Calculated properties

Compound, System, Theory, Mode localization (kinetic energy fraction) on the defect's O atom closest to C, Fraction of the mode's kinetic energy on a C atom 1.44 Å from the defect's O atom, Fraction of the mode's kinetic energy on a Si atom 1.63 Å from the defect's O atom, Angle of the vibration direction to the c-axis for the defect's oxygen atom nearest to carbon [degrees]
4H-SiC, "oxygen–oxygen defect pair (O_{i}–O_{i}), 4H polytype, charge -2, Cs symmetry, local vibrational mode: the only one found about its light atoms, an asymmetric C-O-Si stretch", r²SCAN, 0.65, 0.24, 0.06, 74